First-principles data

LAK ΔSCF on r²SCAN geometries run on Ga-Zn-O in the amorphous phase (Ga:Zn at. ratio 1:1), metal atom (of those within 4 Å) whose 1s level changes most at an O vacancy (charge +2) (remark: not checked against measurements; a learned potential made the glass; some sites include a lasting rearrangement of the glass) finished: site-to-site variation (1σ) in the Ga 2p core-level shift across the 9 sites where the atom in question is Ga = 0.23 eV